DFT results

At the r2SCAN+rVV10 level, NiLa₄Te₃ (Cmmm) shows a ħω_p of 2.28 eV, a root mean square (RMS) electron velocity on the Fermi surface of 3.02 ×10⁵ m/s, a ρλ of 31.2 ×10⁻¹⁶ Ω m², a ħω_p,min of 1.46 eV, a maximum plasma energy ħω_p of 2.63 eV and a resistivity scaling figure of merit ρλ for the best axis of 24.3 ×10⁻¹⁶ Ω m². At the DFT (r2SCAN) level, AlMg₄Ba₂Ge₃ (P4̄m2) shows a L* value of 71, an a* (CIELAB colour) of -3, a CIELAB b* of -7 and a C* of 7.